Calculated properties

At the PET-OMat-S (machine-learned potential) level, the (10-10) surface of Sc2Pd3Al (space group P-3m1) (11.7 Å film) shows a surface energy γ of 1.29 J m-2.
At the PBEsol level, the (100) Sr2CdAs2 surface (space group Cmc21) (8.8 Å film) shows a surface energy γ of 0.92 J m-2.